First-principles data

We ran r²SCAN on an O atom (bonded to 1 In, 1 Ga and 2 Zn at 1.84 to 2.30 Å) in amorphous InGaZnO4 of low density (4.75 g/cm³) (defect-free, quenched sample 3) (remark: such values missed their lab check; a learned potential made the glass; the sign means little, as η is near 1) and found that its ¹⁷O quadrupolar coupling constant C_Q is -1.57 MHz and its EFG asymmetry parameter η is 0.99.